First-principles data

r²SCAN gives an O atom (bonded to 1 In, 1 Ga and 1 Zn; 3.72 Å from the defect) at an O vacancy (charge 0; the missing O was bonded to 1 Ga and 2 Zn; nearest metals Ga at 1.6 Å, Zn at 1.7 Å, Zn at 2.1 Å, Zn at 2.9 Å and Ga at 3.0 Å) in low-density a-InGaZnO4 (ρ = 5.24 g/cm³) (remark: not checked against measurements; a learned potential made the glass; includes a lasting rearrangement of the glass; with the core hole its sign may differ) an initial-state O 1s binding energy relative to the average for oxygen in the defect-free film of 0.21 eV and a ΔEB(O 1s, initial state) with respect to the same site in the defect-free cell of 0.30 eV. ωB97M-V//r2SCAN+rVV10 predicts that the reaction [C4H10O3P]* + Mo(CO)6 → [C4H10O3P]Mo(CO)5* + CO at a full inhibitor layer of butylphosphonic acid (bound by BuPO3H2 + OH* → PC4H10O3* + H2O; 3.4 per nm²) on a-SiO2 with a surface OH coverage of 4.1 per nm² (1.45 nm² supercell) (remark: not checked against measurements; an unconfirmed saddle; one patch of a glass that a learned potential made; the slab has a lower form) has a transition-state energy referenced to the reactants at infinite separation of 0.48 eV and an activation barrier relative to the adsorbed state of 1.37 eV.